First-principles data

Compound  Functional  Remark  Adsorption energy (negative if bound) [eV]  Formation energy (against CH4(g), NH3(g), SiH4(g) and H2(g)) [eV]
SiH3N(C(CH3)(NCH3))(CH3) adsorbed on Ru/Si-terminated CsCl-type RuSi(110)  RPBE//rev-vdW-DF2  the same calculation in rev-vdW-DF2 missed its lab check; some starts fell apart, so it may be short-lived  -0.76  4.51